{"compound": "ZrNiZn11", "space_group": "C2/m", "method": "r²SCAN", "ΔHf [eV atom⁻¹]": -0.20}
{"compound": "Sr3Sc2O5Cl2", "space_group": "I4/mmm", "method": "r²SCAN", "average electron effective mass [m0]": 0.85}
{"compound": "Ag2ScLa2", "space_group": "No. 127", "method": "r²SCAN", "electric field gradient (EFG) Vzz at lanthanum nuclei [×10²¹ V/m²]": -2.56, "EFG asymmetry parameter η at the La site": 0.77, "magnitude of the La quadrupole coupling constant [MHz]": 12.7, "highest pure quadrupole resonance frequency of lanthanum [MHz]": 2.56, "electric field gradient (EFG) Vzz at scandium nuclei [×10²¹ V/m²]": 0.16, "EFG asymmetry parameter η at the Sc site": 0.00}
{"compound": "SrAuGa", "space_group": "P-6m2", "method": "r²SCAN", "σ_abs/V for a small spherical nanoparticle in water at λ = 400–700 nm [μm²/μm³]": 35, "σ_abs/V for a small spherical nanoparticle in water at λ = 700–1350 nm [μm²/μm³]": 6.8}